First-principles data

CdMn₄Nb [F-43m] was studied in MACE-MPA-0 (machine-learned potential), where its polycrystalline longitudinal sound velocity equals 5.231 km/s, its polycrystalline shear wave velocity equals 2.658 km/s and its Debye temperature (elastic) equals 372.3 K.

Within GGA-PBEsol, AlAs₄B₂Ga [Amm2] is found to have a polycrystalline longitudinal sound velocity of 6.111 km/s, a polycrystalline shear wave velocity of 3.633 km/s and a Debye temperature (elastic) of 458.2 K.

Within DFT-LDA, Mg₂P₄SiSn [I-4] is found to have a polycrystalline longitudinal sound velocity of 6.095 km/s, a polycrystalline shear wave velocity of 3.172 km/s and a Debye temperature (elastic) of 376.1 K.

Within GGA-PBEsol, Ag₆BiSb [Pmm2] is found to have a polycrystalline longitudinal sound velocity of 3.268 km/s, a polycrystalline shear wave velocity of 1.224 km/s and a Debye temperature (elastic) of 154.5 K.

Within GGA-PBEsol, Ge₄MoSi₄Ti₂W [C222] is found to have a polycrystalline longitudinal sound velocity of 6.435 km/s, a polycrystalline shear wave velocity of 3.804 km/s and a Debye temperature (elastic) of 516.6 K.

Within EAM (force field), PtTi₂W [Fm-3m] is found to have a polycrystalline longitudinal sound velocity of 4.908 km/s, a polycrystalline shear wave velocity of 2.231 km/s and a Debye temperature (elastic) of 292.3 K.

YInO3 [R3c] was studied in GGA-PBEsol, where its polycrystalline longitudinal sound velocity equals 6.032 km/s, its polycrystalline shear wave velocity equals 3.031 km/s and its Debye temperature (elastic) equals 425.2 K.

Within PET-MAD-S 1.6 (machine-learned potential), CaO₄Sc₂ [Fd-3m] is found to have a polycrystalline longitudinal sound velocity of 7.772 km/s, a polycrystalline shear wave velocity of 3.945 km/s and a Debye temperature (elastic) of 555.7 K.